Computed values

Calculations on a neutral Y-on-Ga antisite (YGa) (next to 5 Ga) in AuGa6Y in P4/mmm (32-atom cell) with AM05 yield a DOS within ~0.4 eV of E_F of 0.317 states/eV per atom. With PBEsol, we obtain for a neutral In vacancy (VIn) (12-fold site) in CaIn5Pd in P4/mmm (28-atom cell) a DOS within ~0.4 eV of E_F of 0.382 states/eV per atom. With SCAN, we obtain for a Co dopant on a Ru site (CoRu) (site 4 of 5) in IrRu4 in P-6m2 (12.5% Co) a DOS within ~0.4 eV of E_F of 0.829 states/eV per atom, a spin polarisation near the Fermi level of -1.73 %, a total spin moment per cell of 1.644 Bohr magnetons and a largest local magnetic moment (spin contribution) of 1.767 Bohr magnetons. Calculations on a neutral Zn vacancy (site 2 of 3) in Ba2Au3Zn4Ge in P-4m2 (30-atom cell) with r2SCAN+SOC yield a DOS within ~0.4 eV of E_F of 0.413 states/eV per atom.